Simulation summary

compound, system, functional, remark, mean effective co-ordination number of gallium, average bond length around gallium [Å], average Bader charge on the gallium atoms [e], minimum Ga–Ga separation [Å], nearest oxygen vacancy–gallium distance [Å], bond-vector change averaged over bonds far from the dopants [Å]
freestanding (110)-oriented rutile SnO₂ (P42/mnm) film 6 cation layers thick, "2×1 cell, bare, 2 Ga_Sn + 1 V_O per 43 Å² cell, dopants in the second cation layer", r2SCAN+rVV10, not checked against measurements, 4.9, 1.946, 1.96, 3.31, 2.31, 0.01
unsupported 6-cation-layer Hf₀.₅Zr₀.₅O₂ (101) slab cleaved from the tetragonal P42/nmc phase, "(hkl) relative to a 3.6 Å × 3.6 Å × 5.2 Å cell, planes alternately Hf and Zr, adsorbate-free, 2 Ga on Hf sites with 1 V_O per 45 Å² cell, dopants one cation layer below the surface", r2SCAN+rVV10, not checked against measurements; the doped film is only metastable, 5.05, 1.957, 1.97, 3.19, 2.43, 0.02